{"formula": "PbBeF4", "sg": "I41/a, tetragonal", "xc": "r²SCAN", "volumetric elastic modulus [GPa]": 83, "shear modulus μ [GPa]": 14, "Young's modulus (Y) [GPa]": 38}
{"formula": "Rb2K2I", "sg": "P-3m1, trigonal", "xc": "r2SCAN+rVV10", "volumetric elastic modulus [GPa]": 4, "shear modulus μ [GPa]": 1, "Young's modulus (Y) [GPa]": 4}
{"formula": "ScZr", "sg": "Pmmn, orthorhombic", "xc": "r²SCAN", "volumetric elastic modulus [GPa]": 75, "shear modulus μ [GPa]": 38, "Young's modulus (Y) [GPa]": 98}
{"formula": "AgLuTe2", "sg": "P-421m, tetragonal", "xc": "r²SCAN", "volumetric elastic modulus [GPa]": 49, "shear modulus μ [GPa]": 24, "Young's modulus (Y) [GPa]": 62}